Simulation summary

Crystal & Space group & expt. & Method & Result \\
\hline
NaLi2PH2 & Pmc21 & - & r2SCAN+rVV10 & density 1.50 g/cm³; cohesive energy 2.56 eV/atom \\
TlMgLi$_2$ & Fm$\bar{3}$m & - & r2SCAN & density 5.35 g/cm³; energy above competing phases 33 meV/atom; cohesive energy 1.96 eV/atom; states at Fermi level 0.29 per eV per atom \\
Ti2MoCd & Fm-3m & - & r2SCAN+rVV10 & density 7.56 g/cm³; energy above competing phases 117 meV/atom; cohesive energy 4.30 eV/atom; states at Fermi level 1.00 per eV per atom \\
Tm$_2$O$_2$Se & I4/mmm & - & r2SCAN & density 8.92 g/cm³; energy above competing phases 44 meV/atom \\
perovskite CrSmO$_3$ & - & density = 7.352 g/cm³ (perovskite, from unit-cell volume) & r2SCAN & density 7.36 g/cm³; energy above competing phases -98 meV/atom \\
CdSrSbH & P3m1 & - & r2SCAN & density 5.56 g/cm³; energy above competing phases 13 meV/atom; cohesive energy 2.60 eV/atom \\
CuHo2Sb4 & C2/m & - & r2SCAN+rVV10 & density 8.59 g/cm³; energy above competing phases 23 meV/atom; states at Fermi level 0.25 per eV per atom \\
LaCsS$_6$ & P4/nbm & - & r2SCAN & density 3.61 g/cm³; energy above competing phases 66 meV/atom; cohesive energy 3.87 eV/atom \\
CaGe$_3$Sb$_3$Te & P4/mmm & - & r2SCAN & density 5.77 g/cm³; energy above competing phases 326 meV/atom; cohesive energy 3.11 eV/atom; states at Fermi level 0.59 per eV per atom \\
Y$_2$CaGe & R$\bar{3}$m & - & r2SCAN & density 3.43 g/cm³; energy above competing phases 241 meV/atom; cohesive energy 3.93 eV/atom; states at Fermi level 0.82 per eV per atom \\
hexagonal MoTe$_2$ & - & density = 7780 kg/m³, or 7.78 g/cm³ & optB86b-vdW & density 7.67 g/cm³; energy above competing phases -78 meV/atom \\
δ-TiH$_2$ & - & density = 3.75 g/cm³ (fcc); TiH2 (phase not stated): cohesive energy = 3.59 eV per atom & r2SCAN & density 3.88 g/cm³; energy above competing phases -60 meV/atom; cohesive energy 3.65 eV/atom; states at Fermi level 0.48 per eV per atom \\